Simulation summary

Compound  Symmetry  Case  Method  Result
PtNi5  Cmmm  -  DFT (PBEsol)  atomic volume 11 Å³ per atom
NbGaF6  P312  +1.6% biaxial strain in the (0001) plane  HSE03  calculated minimum vertical band gap 3.997 eV
monoclinic CaSnAs2O8  C2/m  on the lattice of CaSnP2O8  DD-RSH-CAM  calculated energy band gap 6.9 eV
orthorhombic germanium disulfide  Pnnm  -  r2SCAN meta-GGA  lowest optical-branch frequency at the BZ center (negative for an imaginary mode) -158.1 1/cm